Calculated properties

Crystal; Case; Theory; Remark; Result
bare Mo(110); "reaction AlMe3 → C3H8Al* + H* (by C-H scission; AlMe3 = trimethylaluminium), 1.12 nm² cell, gas at 10 Pa"; transition-state theory on r2SCAN+rVV10; "this method missed its lab check on sticking probabilities; a lower path may exist; a lower, reacted state exists; with estimated vibrations"; "log10 of the net rate per site in s⁻¹, ignoring competing reactions (150 °C) 4.5; log10 of the net rate per site in s⁻¹, ignoring competing reactions (250 °C) 4.4; log10 of the net rate per site in s⁻¹, ignoring competing reactions (350 °C) 4.4; log10 of the net rate per site in s⁻¹, ignoring competing reactions (450 °C) 4.4"
amorphous Al₂O₃ with 7.2 OH/nm²; reaction O-H* + Ru(dmbd)(CO)3 → O-Ru(CO)3(dmbd·H)* (Ru(dmbd)(CO)3 = tricarbonyl(2,3-dimethylbutadiene)ruthenium), 1.11 nm² surface unit cell, gas-phase pressure of 10 Pa; transition-state theory on HSE06-D3(BJ)//r2SCAN+rVV10; "r2SCAN+rVV10 missed its lab check on sticking probabilities; a lower path may exist; one patch of a glass that a learned potential made; the product can fall back, so it assumes a further step that takes 1 s; the slab has a lower form; with estimated vibrations"; "log10 of the net rate per site in s⁻¹, ignoring competing reactions (150 °C) -12.4; log10 of the net rate per site in s⁻¹, ignoring competing reactions (250 °C) -12.8; log10 of the net rate per site in s⁻¹, ignoring competing reactions (350 °C) -13.1; log10 of the net rate per site in s⁻¹, ignoring competing reactions (450 °C) -13.3"
amorphous HfO₂ with 6.7 OH/nm²; "reaction O-H* + HfCp2Cl2 → O-Hf(C5H5)Cl2* + CpH (HfCp2Cl2 = dichlorobis(cyclopentadienyl)hafnium) at a full inhibitor layer of aniline (bound by aniline + OH* → C6H6N* + H2O; 4.2 per nm²), less one molecule per cell,, 1.19 nm² surface unit cell, gas-phase pressure of 10 Pa"; transition-state theory on rev-vdW-DF2//r2SCAN+rVV10; "not checked against measurements; from a constrained structure, not a true saddle; one patch of a glass that a learned potential made; other bonds change too; with estimated vibrations"; "log10 of the net rate per site in s⁻¹, ignoring competing reactions (150 °C) -23.2; log10 of the net rate per site in s⁻¹, ignoring competing reactions (250 °C) -19.2; log10 of the net rate per site in s⁻¹, ignoring competing reactions (350 °C) -16.5"
methylated amorphous SiO2 (a model of SiOCH), with 2.8 Si-CH3 and 1.4 OH per nm²; "reaction O-H* + RuCp2 → O-Ru(C5H5)* + CpH (RuCp2 = bis(cyclopentadienyl)ruthenium) at a full inhibitor layer of butylphosphonic acid (bound by BuPO3H2 + OH* → PC4H10O3* + H2O; 0.7 per nm²), 1.45 nm² cell, gas at 10 Pa"; transition-state theory on ωB97M-V//r2SCAN+rVV10; "not checked against measurements; one patch of a glass that a learned potential made; the slab may have a lower form; with estimated vibrations"; "log10 of the net rate per site in s⁻¹, ignoring competing reactions (150 °C) -26.5; log10 of the net rate per site in s⁻¹, ignoring competing reactions (250 °C) -20.7; log10 of the net rate per site in s⁻¹, ignoring competing reactions (350 °C) -17.2"
bare W(110); "reaction [C6H13S]* + Hf(NMe2)4 → NMe2* + [C6H13S]Hf(NMe2)3 (Hf(NMe2)4 = tetrakis(dimethylamido)hafnium) at a full inhibitor layer of hexanethiol (bound by HexSH → C6H13S* + ½ H2; 6.1 per nm²), 1.48 nm² cell, gas at 10 Pa"; transition-state theory on optB88-vdW//r2SCAN+rVV10; "not checked against measurements; from a constrained structure, not a true saddle; the final products' energy is unknown; with estimated vibrations"; "log10 of the net rate per site in s⁻¹, ignoring competing reactions (150 °C) -141.1; log10 of the net rate per site in s⁻¹, ignoring competing reactions (250 °C) -115.4; log10 of the net rate per site in s⁻¹, ignoring competing reactions (350 °C) -98.0"
hydroxylated m-ZrO₂(1̄11) with 4.5 bridging OH/nm²; "reaction Zr(NMe2)4 → Zr(NMe2)3* + NMe2* (Zr(NMe2)4 = tetrakis(dimethylamido)zirconium) at a full inhibitor layer of (dimethylamino)trimethylsilane (bound by SiMe3(NMe2) + H* → SiC3H9* + C2H7N; 3.0 per nm²), 1.33 nm² surface unit cell, gas-phase pressure of 10 Pa"; transition-state theory on r2SCAN+rVV10; "not checked against measurements; a higher saddle may lie on the way; from a constrained structure, not a true saddle; other bonds change too; with estimated vibrations"; "log10 of the net rate per site in s⁻¹, ignoring competing reactions (150 °C) -41.4; log10 of the net rate per site in s⁻¹, ignoring competing reactions (250 °C) -35.1; log10 of the net rate per site in s⁻¹, ignoring competing reactions (350 °C) -30.8"
bare TiN(100); "reaction [C4H7O]* + RuCp2 → C5H5* + [C4H7O]Ru(C5H5)* (RuCp2 = bis(cyclopentadienyl)ruthenium) at a full inhibitor layer of butanal (bound by butanal → C4H7O* + ½ H2; 5.6 per nm²), 1.78 nm² cell, gas at 10 Pa"; transition-state theory on optB88-vdW//r2SCAN+rVV10; "not checked against measurements; from a constrained structure, not a true saddle; the final products' energy is unknown; with estimated vibrations"; "log10 of the net rate per site in s⁻¹, ignoring competing reactions (150 °C) -58.4; log10 of the net rate per site in s⁻¹, ignoring competing reactions (250 °C) -47.2; log10 of the net rate per site in s⁻¹, ignoring competing reactions (350 °C) -39.6"
amorphous Si₃N₄ with surface densities of 4.3 NH₂ and 4.3 NH per nm²; "reaction N-H* + Hf(NMe2)4 → N-Hf(NMe2)3* + HNMe2 (Hf(NMe2)4 = tetrakis(dimethylamido)hafnium) at a full inhibitor layer of 2,2,6,6-tetramethyl-3,5-heptanedione (enol) (bound by Hthd + NH2* → C11H19O2* + NH3; 1.7 per nm²), 1.16 nm² surface unit cell, gas-phase pressure of 10 Pa"; transition-state theory on ωB97M-V//r2SCAN+rVV10; "not checked against measurements; from a constrained structure, not a true saddle; its edge-sharing tetrahedra may be unusually reactive; one patch of a glass that a learned potential made; the final products' energy is unknown; the slab has a lower form; with estimated vibrations"; "log10 of the net rate per site in s⁻¹, ignoring competing reactions (150 °C) -68.7; log10 of the net rate per site in s⁻¹, ignoring competing reactions (250 °C) -56.8; log10 of the net rate per site in s⁻¹, ignoring competing reactions (350 °C) -48.8"
pristine Ru(0001); "reaction Hf(MeCp)2Me(OMe) → C14H19HfO* + H* (by C-H scission; Hf(MeCp)2Me(OMe) = methoxo(methyl)bis(methylcyclopentadienyl)hafnium) at a full inhibitor layer of aniline (bound by aniline → C6H6N* + ½ H2; 1.9 per nm²), less one molecule per cell,, 1.57 nm² surface unit cell, gas-phase pressure of 10 Pa"; transition-state theory on optB88-vdW//r2SCAN+rVV10; "not checked against measurements; an unconfirmed saddle; assumes that the H is carried off; other bonds change too; with estimated vibrations"; "log10 of the net rate per site in s⁻¹, ignoring competing reactions (150 °C) 4.1; log10 of the net rate per site in s⁻¹, ignoring competing reactions (250 °C) 4.1; log10 of the net rate per site in s⁻¹, ignoring competing reactions (350 °C) 4.0"
H-passivated Si(100)-2×1 with each dimer atom bonded to one H; "reaction Si-H* + Ru(dmpd)2 → Si-Ru(dmpd)* + Hdmpd (with further changes of bonds; Ru(dmpd)2 = bis(2,4-dimethylpentadienyl)ruthenium), 1.18 nm² surface unit cell, gas-phase pressure of 10 Pa"; transition-state theory on rev-vdW-DF2//r2SCAN+rVV10; "this method missed its lab check on sticking probabilities; a lower path may exist; crowded by its periodic images; other bonds change too; the saddle may be that of another motion; with estimated vibrations"; "log10 of the net rate per site in s⁻¹, ignoring competing reactions (150 °C) -13.1; log10 of the net rate per site in s⁻¹, ignoring competing reactions (250 °C) -11.3; log10 of the net rate per site in s⁻¹, ignoring competing reactions (350 °C) -10.1; log10 of the net rate per site in s⁻¹, ignoring competing reactions (450 °C) -9.2"
pristine Cu(111); "reaction [C5H7O2]* + Hf(NMe2)4 → NMe2* + [C5H7O2]Hf(NMe2)3* (Hf(NMe2)4 = tetrakis(dimethylamido)hafnium) at a full inhibitor layer of acetylacetone (enol) (bound by Hacac → C5H7O2* + ½ H2; 2.7 per nm²), 1.48 nm² surface unit cell, gas-phase pressure of 10 Pa"; transition-state theory on r2SCAN+rVV10; "not checked against measurements; a product has no bond to the surface, and might desorb; an unconfirmed saddle; includes a rearrangement of the surface; the product can fall back, so it assumes a further step that takes 1 s; with estimated vibrations"; "log10 of the net rate per site in s⁻¹, ignoring competing reactions (150 °C) -0.8; log10 of the net rate per site in s⁻¹, ignoring competing reactions (250 °C) -2.8; log10 of the net rate per site in s⁻¹, ignoring competing reactions (350 °C) -5.3"